We ran PBE+D3(BJ) on a neutral Mo-site vacancy (V_Mo) (next to 6 S) in Mo2S2SeTe (space group #156) (cell size N_atoms = 24) and found that its mean outward shift of the defect site's first shell of neighbours is 0.039 Å and its largest shift of a host atom is 0.064 Å. We ran DFT (PBEsol) on a neutral Sb-on-Sc antisite in LaScSb (space group I4/mmm) (30-atom cell) and found that its mean outward shift of the defect site's first shell of neighbours is -0.014 Å and its largest shift of a host atom is 0.305 Å. We ran DFT (PBE) on a neutral N-site vacancy (V_N) (site 5 of 8) in GeN8Si5 (space group #6) (cell size N_atoms = 28) and found that its mean outward shift of the defect site's first shell of neighbours is -0.096 Å and its largest shift of a host atom is 0.202 Å. When a neutral Ge-on-Te antisite defect (Ge_Te) in rhombohedral GeTe (biaxial ε_∥ = -1.6% on (0001), 32 atoms/cell) is calculated with DFT (PBEsol), the mean outward shift of the defect site's first shell of neighbours is -0.208 Å and the largest shift of a host atom is 0.307 Å. When a neutral Ge vacancy in PbGeO4 (space group Pmn21) (24-atom cell) is calculated with DFT-LDA, the mean outward shift of the defect site's first shell of neighbours is 0.106 Å and the largest shift of a host atom is 0.323 Å. When a neutral Ti-site vacancy (V_Ti) in 1T-Se2Ti (cell size N_atoms = 27) is calculated with PBE+D3(BJ), the mean outward shift of the defect site's first shell of neighbours is -0.066 Å and the largest shift of a host atom is 0.091 Å. When a neutral Si-site vacancy (V_Si) (next to 2 Ge and 2 Si) in Ge7Si3 (space group #44) (cell size N_atoms = 30) is calculated with DFT (PBEsol), the mean outward shift of the defect site's first shell of neighbours is -0.482 Å and the largest shift of a host atom is 0.612 Å. We ran r2SCAN meta-GGA on a neutral Si-site vacancy (V_Si) (site 3 of 4) in C3Ge2Si4Sn (space group #156) (cell size N_atoms = 30) and found that its mean outward shift of the defect site's first shell of neighbours is 0.612 Å and its largest shift of a host atom is 0.760 Å. When a neutral S-on-Se antisite defect (S_Se) (site 3 of 3) in S5Se3W4 (space group #1) (cell size N_atoms = 24) is calculated with PBE+D3(BJ), the mean outward shift of the defect site's first shell of neighbours is -0.024 Å and the largest shift of a host atom is 0.025 Å. When a neutral Ge-on-P antisite defect (Ge_P) in chalcopyrite-type GeP2Zn (cell size N_atoms = 32) is calculated with DFT (PBE), the mean outward shift of the defect site's first shell of neighbours is 0.078 Å and the largest shift of a host atom is 0.148 Å. We ran PBE+D3(BJ) on a neutral S-on-Se antisite defect (S_Se) (next to 3 Sn) in S4Se2Sn2Zr (space group #156) (cell size N_atoms = 36) and found that its mean outward shift of the defect site's first shell of neighbours is -0.022 Å and its largest shift of a host atom is 0.028 Å. We ran DFT-LDA on a neutral Ti-site vacancy (V_Ti) in Ba2O6TiZr (space group #99) (cell size N_atoms = 40) and found that its mean outward shift of the defect site's first shell of neighbours is 0.144 Å and its largest shift of a host atom is 0.292 Å. We ran r2SCAN meta-GGA on a neutral In-on-P antisite defect (In_P) (site 3 of 5) in AlGa3InP5 (space group #160) (cell size N_atoms = 40) and found that its mean outward shift of the defect site's first shell of neighbours is 0.212 Å and its largest shift of a host atom is 0.228 Å. We ran DFT (PBEsol) on a neutral Ag-site vacancy (V_Ag) in AgCa (space group #63) (cell size N_atoms = 24) and found that its mean outward shift of the defect site's first shell of neighbours is 0.003 Å and its largest shift of a host atom is 0.052 Å. When a neutral Se-site vacancy (V_Se) in S2SeZn3 (space group #156) (cell size N_atoms = 24) is calculated with DFT (PBEsol), the mean outward shift of the defect site's first shell of neighbours is -0.245 Å and the largest shift of a host atom is 0.456 Å. When a neutral Ge-site vacancy (V_Ge) (8-fold site) in orthorhombic Ge2Mo (cell size N_atoms = 24) is calculated with DFT (PBE), the mean outward shift of the defect site's first shell of neighbours is -0.071 Å and the largest shift of a host atom is 0.225 Å. When a neutral O-site vacancy (v_O) (next to 1 Nb and 2 V) in NbO4V (space group #109) (cell size N_atoms = 36) is calculated with DFT (PBEsol), the mean outward shift of the defect site's first shell of neighbours is 0.369 Å and the largest shift of a host atom is 0.447 Å. When a neutral W-site vacancy (V_W) in NbTe4W (space group #187) (cell size N_atoms = 24) is calculated with rev-vdW-DF2, the mean outward shift of the defect site's first shell of neighbours is -0.070 Å and the largest shift of a host atom is 0.149 Å. We ran DFT (PBE) on a neutral Co-on-Fe antisite defect (Co_Fe) in CsCl-type CoFe (cell size N_atoms = 32) and found that its mean outward shift of the defect site's first shell of neighbours is 0.016 Å and its largest shift of a host atom is 0.027 Å. When a neutral Si-site vacancy (V_Si) in O4SiSn (space group #65) (cell size N_atoms = 24) is calculated with DFT (PBE), the mean outward shift of the defect site's first shell of neighbours is 0.224 Å and the largest shift of a host atom is 0.384 Å. When a neutral Mg vacancy in MgO (space group Fm-3m) (32-atom cell) is calculated with r2SCAN meta-GGA, the mean outward shift of the defect site's first shell of neighbours is 0.096 Å and the largest shift of a host atom is 0.096 Å. We ran DFT (PBE) on a neutral K-on-Rb antisite defect (site 1 of 2) in Au₂K₃Rb₃O₂ (space group P4̄m2) (periodic cell with 30 atoms) and found that its mean outward shift of the defect site's first shell of neighbours is -0.079 Å and its largest shift of a host atom is 0.079 Å. We ran DFT (PBEsol) on a neutral Sc-on-Pt antisite defect (Sc_Pt) in CaPt4Sc (space group #216) (cell size N_atoms = 24) and found that its mean outward shift of the defect site's first shell of neighbours is -0.059 Å and its largest shift of a host atom is 0.168 Å. We ran DFT (PBE) on a neutral Re-site vacancy (V_Re) in MoO9Re2 (space group #65) (cell size N_atoms = 24) and found that its mean outward shift of the defect site's first shell of neighbours is -0.142 Å and its largest shift of a host atom is 0.690 Å.